CuNi₂F₆ in C2/m, #12 by r²SCAN+U -> formation energy -2.08 eV/atom
Pb₃MgBr₈ in R-3m, #166 by r²SCAN+rVV10 -> formation energy -1.17 eV/atom
Sc₂Ni₂Ge in C2/c, #15 by r²SCAN -> formation energy -0.67 eV/atom
Cd₂PaNpO₈ in Cmmm, #65 by r²SCAN -> formation energy -2.54 eV/atom
potassium calcium fluoride fluoroperovskite in Pm-3m, #221 by r²SCAN -> formation energy -3.69 eV/atom
Cd₂ScTaO₆ in P2₁/c, #14 by r²SCAN -> formation energy -2.60 eV/atom
V₂Ru₃Zn in P4/mmm, #123 by r²SCAN -> formation energy -0.37 eV/atom
SrCaGe₂O₆ in C2/c, #15 by r²SCAN -> formation energy -2.47 eV/atom
Np₃AmO₈ in R-3m, #166 by r²SCAN -> formation energy -3.56 eV/atom
La₃Pa₂UN₆ in C2/m, #12 by r²SCAN -> formation energy -1.70 eV/atom
Sr2Cu6As3 in P-62m by r²SCAN -> formation energy -0.46 eV/atom
Rb₃Ba₂NpS₆ in C2/m, #12 by r²SCAN+rVV10 -> formation energy -1.85 eV/atom